Q: What does DFT (r2SCAN) give for dissolved Re in HfC in Fm-3m (rich limits set by the pure elements or spontaneous vacancies, ignoring other compounds) (remark: this method missed its lab check; this route is in doubt)?
A: The Hf-rich equilibrium activation enthalpy of diffusion via V_Hf, with its most stable site as the zero of energy is 12.61 eV and the equilibrium E_a for Hf-vacancy-assisted diffusion from the ground-state site, C-rich is 11.17 eV.

Q: What does optB86b-vdW on r2SCAN geometries give for Zr solute in hafnium diboride in P6/mmm (chemical potentials bounded by the elemental phases or spontaneous vacancy formation, competing compounds not considered) (remark: the same calculation in r2SCAN missed its lab check; may not be converged with the cell's size; this route is in doubt)?
A: The Hf-rich equilibrium activation enthalpy of diffusion via V_Hf, with its most stable site as the zero of energy is 11.28 eV and the equilibrium E_a for Hf-vacancy-assisted diffusion from the ground-state site, B-rich is 8.16 eV.